Calculations on the reaction Mo(PhEt)2 → Mo(PhEt)* + PhEt (with further changes of bonds; Mo(PhEt)2 = bis(ethylbenzene)molybdenum) on dried amorphous SiO2, with strained, exposed Si and 1.4 free OH per nm² (1.45 nm² cell, gas at 10 Pa) with transition-state theory on r2SCAN+rVV10 (remark: not checked against measurements; one patch of a glass that a learned potential made; other bonds change too; the slab has a lower form) yield an Arrhenius-form activation energy for release of the gaseous product from the surface at 250 °C of 0.61 eV, a log10 of the attempt frequency for desorption of the volatile product in s⁻¹ at 250 °C of 18.1 and a log10 of the rate coefficient for desorption of the gaseous product in s⁻¹ at 250 °C of 12.3.